Computed values

Formula & Symmetry & Functional & Result \\
\hline
As2 Ge1 Mg1 & I-42d, No. 122 & r²SCAN & average Bader volume of Mg 7.3 Å^3; average Bader volume of Ge 19.4 Å^3; average Bader volume of As 36.0 Å^3 \\
Gd3MoO7 & Pnma & r2SCAN+U & average Bader volume of Gd 14.6 Å^3; average Bader volume of Mo 9.5 Å^3; average Bader volume of O 13.6 Å^3 \\
Cr3 Mn3 O16 V2 & P1, No. 1 & r2SCAN+U & average Bader volume of Mn 6.9 Å^3; average Bader volume of Cr 7.4 Å^3; average Bader volume of V 6.4 Å^3; average Bader volume of O 12.2 Å^3 \\
Au2 Pd1 & C2/m, No. 12 & r²SCAN & average Bader volume of Pd 15.2 Å^3; average Bader volume of Au 17.3 Å^3 \\
B1 Sc3 Sn1 & Pm-3m, No. 221 & r²SCAN & average Bader volume of Sc 12.2 Å^3; average Bader volume of Sn 42.6 Å^3; average Bader volume of B 21.3 Å^3 \\
Cu2 Gd4 O1 & I4/mmm, No. 139 & r²SCAN & average Bader volume of Gd 20.9 Å^3; average Bader volume of Cu 29.8 Å^3; average Bader volume of O 12.2 Å^3 \\
Cr2 F8 Mn1 & I-42m, No. 121 & r2SCAN+U & average Bader volume of Mn 10.2 Å^3; average Bader volume of Cr 7.5 Å^3; average Bader volume of F 12.2 Å^3 \\
Li1 Mn4 O8 & P2_12_12_1, No. 19 & r2SCAN+U & average Bader volume of Li 3.1 Å^3; average Bader volume of Mn 7.0 Å^3; average Bader volume of O 13.2 Å^3 \\
Bi2 Ga1 Sr1 & P4/nmm, No. 129 & r2SCAN+rVV10 & average Bader volume of Sr 20.7 Å^3; average Bader volume of Ga 22.3 Å^3; average Bader volume of Bi 39.1 Å^3 \\
RuBr3F & P2/c & r2SCAN+rVV10 & average Bader volume of Ru 13.7 Å^3; average Bader volume of Br 32.8 Å^3; average Bader volume of F 14.2 Å^3 \\
MnCl2·4H2O & P21/c & r2SCAN+U+rVV10 & average Bader volume of Mn 10.5 Å^3; average Bader volume of O 16.6 Å^3; average Bader volume of H 2.0 Å^3; average Bader volume of Cl 30.3 Å^3 \\
AgCrTiS4 & P2 & r²SCAN & average Bader volume of Ag 18.4 Å^3; average Bader volume of Cr 9.5 Å^3; average Bader volume of Ti 8.8 Å^3; average Bader volume of S 24.3 Å^3 \\
Bi1 Ca1 Sc1 & I4/mmm, No. 139 & r2SCAN+rVV10 & average Bader volume of Ca 15.9 Å^3; average Bader volume of Sc 19.6 Å^3; average Bader volume of Bi 50.2 Å^3 \\
Br8 Fe2 K1 Pb1 & C2/m, No. 12 & r2SCAN+U+rVV10 & average Bader volume of K 23.2 Å^3; average Bader volume of Pb 25.2 Å^3; average Bader volume of Fe 13.5 Å^3; average Bader volume of Br 39.8 Å^3 \\
Ca1 Cu1 Ga1 & Imm2, No. 44 & r²SCAN & average Bader volume of Ca 14.0 Å^3; average Bader volume of Cu 20.8 Å^3; average Bader volume of Ga 23.3 Å^3 \\
Cu2 Sn4 Y3 & C2/m, No. 12 & r²SCAN & average Bader volume of Y 17.4 Å^3; average Bader volume of Cu 19.0 Å^3; average Bader volume of Sn 30.8 Å^3 \\
Ba3TiBi3 & Cmce & r2SCAN+rVV10 & average Bader volume of Ba 32.4 Å^3; average Bader volume of Ti 14.9 Å^3; average Bader volume of Bi 57.7 Å^3 \\
zircon-type TmVO4 & - & r²SCAN & average Bader volume of Tm 11.8 Å^3; average Bader volume of V 7.4 Å^3; average Bader volume of O 14.4 Å^3 \\
Am2 O4 Ti1 & I4/mmm, No. 139 & r2SCAN+U & average Bader volume of Am 19.4 Å^3; average Bader volume of Ti 6.9 Å^3; average Bader volume of O 12.1 Å^3 \\
γ′-Ni3Al & - & r²SCAN & average Bader volume of Ni 13.0 Å^3; average Bader volume of Al 5.0 Å^3 \\
Ag1 Ba1 Cu1 Sb2 & P4/nmm, No. 129 & r2SCAN+rVV10 & average Bader volume of Ba 26.3 Å^3; average Bader volume of Cu 16.5 Å^3; average Bader volume of Ag 21.8 Å^3; average Bader volume of Sb 29.7 Å^3 \\
Cu1 H1 Te1 & P-1, No. 2 & r2SCAN+rVV10 & average Bader volume of Cu 13.0 Å^3; average Bader volume of H 9.0 Å^3; average Bader volume of Te 34.5 Å^3 \\
Zr2IrAl8 & P4/mmm & r²SCAN & average Bader volume of Zr 16.4 Å^3; average Bader volume of Ir 39.7 Å^3; average Bader volume of Al 14.4 Å^3 \\
Hf1 Nb1 Rh1 Ti1 & P4mm, No. 99 & r²SCAN & average Bader volume of Hf 15.0 Å^3; average Bader volume of Ti 11.3 Å^3; average Bader volume of Nb 21.1 Å^3; average Bader volume of Rh 21.6 Å^3 \\
O13 Pb4 Pt2 Sb2 & Imm2, No. 44 & r²SCAN & average Bader volume of Pb 20.7 Å^3; average Bader volume of Pt 12.8 Å^3; average Bader volume of Sb 9.1 Å^3; average Bader volume of O 12.4 Å^3 \\
C4H6O4 & P2_1/c, No. 14 & r2SCAN+rVV10 & average Bader volume of C 6.4 Å^3; average Bader volume of H 4.2 Å^3; average Bader volume of O 15.5 Å^3 \\
Be2 F8 Na1 Rb3 & P-3m1, No. 164 & r²SCAN & average Bader volume of Rb 24.5 Å^3; average Bader volume of Na 7.8 Å^3; average Bader volume of Be 1.3 Å^3; average Bader volume of F 15.9 Å^3 \\
Mg1 Rb2 Se4 Sn1 & I-42m, No. 121 & r2SCAN+rVV10 & average Bader volume of Rb 25.6 Å^3; average Bader volume of Mg 7.1 Å^3; average Bader volume of Sn 20.5 Å^3; average Bader volume of Se 39.2 Å^3 \\
C7H5FeNO5 & P21/c & r2SCAN+rVV10 & average Bader volume of N 12.5 Å^3; average Bader volume of H 4.4 Å^3; average Bader volume of Fe 9.0 Å^3; average Bader volume of C 8.6 Å^3; average Bader volume of O 15.5 Å^3 \\
F6 Hg3 O2 Zr1 & P-3m1, No. 164 & r2SCAN+rVV10 & average Bader volume of Hg 21.4 Å^3; average Bader volume of Zr 9.8 Å^3; average Bader volume of O 15.0 Å^3; average Bader volume of F 16.4 Å^3 \\
In2 Sc1 Y6 & C2/m, No. 12 & r²SCAN & average Bader volume of Y 27.5 Å^3; average Bader volume of Sc 19.7 Å^3; average Bader volume of In 40.0 Å^3 \\
Bi3 Sb1 Ti2 & Fmm2, No. 42 & r²SCAN & average Bader volume of Ti 12.9 Å^3; average Bader volume of Bi 29.1 Å^3; average Bader volume of Sb 29.3 Å^3 \\